First-principles data

Compound & Symmetry & System & Method & EA [eV] \\
\hline
ordered Mg$_{0.25}$Cd$_{0.25}$Zn$_{0.5}$O & P3m1, trigonal & (11-20) slab, film 8.4 angstroms in thickness & DFT (PBE) & 4.49 \\
ordered ZnS$_{0.5}$Se$_{0.5}$ & P3m1, trigonal & (11-20) slab, film 7.8 angstroms in thickness & DFT (PBEsol) & 3.60 \\
Si$_3$GeSn$_2$ & P3m1, trigonal & (11-20) slab, 8.2-Å-thick slab passivated with hydrogen & DFT (r2SCAN) & 3.43 \\
ordered Na$_{0.5}$Li$_{0.5}$NbBr$_6$ & Pc, monoclinic & two-dimensional structure, 1L & PBE+D3(BJ) & 5.20 \\